r²SCAN+D3(BJ)-ATM run on CaO6Zn5 (space group P3m1, #156), neutral Zn vacancy (V_Zn) (site 3 of 5), 36-atom cell (remark: doubtful: the moment doesn't fit the electron count, so bands are partly filled on this k-mesh) finished: net spin moment of the cell = 1.75 μB, largest spin moment on one atom = 0.356 μB
DFT-r2SCAN run on ordered Hf0.25Zr0.75O2 (space group I-42m, #121), neutral Zr vacancy (V_Zr) (8-fold site), 24-atom cell finished: computed widest gap near the Fermi level = 4.545 eV, computed gap between filled and empty levels = 0.000 eV
DFT-PBEsol run on ordered YSc1.5In0.5AlN4 (space group Pm, #6) finished: volume = 11.4 Å³/atom
PET-MAD-S 1.6 (machine-learned potential) run on TaNb2N3 (space group P-6m2), neutral N vacancy (next to 6 Nb), 24-atom cell, from the pure elements finished: formation energy = 3.44 eV
DFT-PBEsol run on LuO8ScTa2 (space group P2, #3), neutral antisite Lu on the Ta sublattice (Lu_Ta) (site 1 of 2), 24-atom cell, from the pure elements finished: formation energy = 3.88 eV
DFT-r2SCAN run on AgFeC2O6 (space group R-3), neutral O vacancy, 30-atom cell, from the pure elements (remark: not the ground state; doubtful: it includes the strain energy of another functional's geometry) finished: formation energy = 4.05 eV
rev-vdW-DF2 run on brucite (H2MgO2), freestanding sheet, 1 layer finished: cleavage energy = 0.47 J/m2
DFT-PBE run on Ga2Al3As5 (space group R3m), (11-20) surface, 8.1 Å film finished: ionization energy = 5.19 eV
PBE+D3(BJ) run on Bi2S3 (space group R-3m, #166) finished: lattice constant a = 4.011 Å, lattice constant c = 27.35 Å, density = 6.719 g/cm³, mean distance to the nearest neighbour = 2.777 Å, mean spacing of the layers = 9.118 Å; vs experiment: Bi2S3 (Pnma): density 6.73 g/cm³
HSE06@PBE run on hexagonal CdSe(11-20) surface, 6.4 Å film finished: electron affinity = 3.88 eV; vs experiment: CdSe (wurtzite, P63mc): electron affinity 4.95 eV (300 K)
DFT-PBEsol run on ordered Zr0.5Ti0.5N (space group P2/m, #10), B incorporated on the N sublattice (B_N) (next to 2 Ti and 4 Zr), 1 in 16 finished: lattice constant a = 5.400 Å, lattice constant b = 3.119 Å, lattice constant c = 10.33 Å, mean distance from the doped site to its 6 nearest neighbours = 2.245 Å, change in volume per atom = 1.150 %
DFT-PBEsol run on ordered Ga0.6Al0.4P0.2As0.8 (space group Cm, #8) finished: hole mass (harmonic mean over directions) = 0.167 m_e
HSE06@PBE run on ordered In0.5Ga0.5Se (space group P63mc, #186), freestanding sheet, 3 layers finished: computed smallest direct gap = 1.477 eV
DFT-r2SCAN run on ordered In0.5Ga0.5Sb (space group P3m1, #156), Cd incorporated on the In sublattice (Cd_In), 1 in 9 finished: lattice constant a = 4.459 Å, lattice constant c = 7.403 Å, mean distance from the doped site to its 4 nearest neighbours = 2.775 Å, change in volume per atom = -0.636 %
HSE06@PBE run on ordered Hf0.5Zr0.5O2(110) surface (space group I41/a, #88), 7.1 Å film finished: ionization energy = 7.01 eV
HSE06+D3(BJ) run on BiSbSe3 (space group R3m, #160), freestanding sheet, 2 layers (remark: doubtful) finished: electron affinity = 5.05 eV
SevenNet-0+D3(BJ) (machine-learned potential) run on AlGaNP (space group P3m1, #156), neutral P vacancy (V_P) (next to 1 Al and 3 Ga), under -1% of biaxial strain in the (0001) plane (on the ordered crystal's own axes), 32-atom cell, from the pure elements finished: formation energy = 0.62 eV
DFT-PBE run on NaYS2 (space group R-3m), neutral Na-on-Y antisite, 28-atom cell (remark: doubtful: the moment doesn't fit the electron count, so bands are partly filled on this k-mesh) finished: net spin moment of the cell = 0.704 μB, largest spin moment on one atom = 0.041 μB
DFT (LDA) run on ordered SnS0.5Se0.5 (space group Pmc21, #26), freestanding sheet, 2 layers finished: hole mass (harmonic mean over directions) = 0.206 m_e
DFT-PBE run on ordered AlP0.8As0.2(100) surface (space group I-4, #82), 4.4 Å film finished: computed smallest direct gap = 1.008 eV
PET-OMat-S (machine-learned potential) run on Al12MoNb2Ta (space group Pmmm, #47), neutral Al vacancy (V_Al) (site 3 of 6), 32-atom cell, from the pure elements finished: formation energy = 1.64 eV
MACE-MPA-0 (machine-learned potential) run on Cs2H6KSc (space group Fm-3m, #225) finished: shear modulus (Hill average) = 13.54 GPa, Young's modulus (Hill average) = 32.10 GPa, elastic constant C11 = 37.40 GPa, elastic constant C12 = 6.77 GPa, elastic constant C44 = 12.48 GPa, highest zone-centre vibration of the computed cell = 1276 cm⁻¹
MACE-MPA-0 (machine-learned potential) run on Bi2NiPd (space group P-3m1, #164) finished: formation energy = -0.18 eV/atom
PET-MAD-S 1.6+D3(BJ) (machine-learned potential) run on As3Ca2Cs3Rb2 (space group Imm2, #44) finished: volume = 37.2 Å³/atom
revTPSS run on α-Ga2O3(0001) surface (space group R-3c, #167), 4.5 Å film (remark: doubtful: it includes the strain energy of another functional's geometry) finished: surface energy = 1.16 J/m2
PBE+D3(BJ) run on CdO4Pb3 (space group P4mm, #99), freestanding sheet, 2 layers finished: computed band gap = 1.39 eV
DFT-PBEsol run on Bi2Se3(001) surface (space group Pnma, #62), 11.4 Å film finished: electron affinity = 4.34 eV
DFT-PBEsol run on MgHg4Te5 (space group I-4m2), (100) surface, 9.2 Å film finished: electron affinity = 4.27 eV
DFT-PBEsol run on Al4GaInSe6, freestanding sheet (remark: doubtful) finished: ionization energy = 5.94 eV
PBEsol+D3 run on ordered CdSe0.4Te0.6 (space group I-4m2, #119) (remark: doubtful: it includes the strain energy of another functional's geometry) finished: formation energy = -0.37 eV/atom
DFT-PBE run on ordered ZnSn0.5Ge0.5O3 (space group R3, #146), neutral Sn vacancy (V_Sn), 40-atom cell finished: net spin moment of the cell = 4 μB, largest spin moment on one atom = 0.347 μB
DFT-PBE run on TiSi (space group Cmmm), (010) surface, 10.5 Å film finished: mean distance to the nearest neighbour = 2.633 Å, distance between the film's outermost nuclei = 8.575 Å, shortest distance between two atoms = 2.632 Å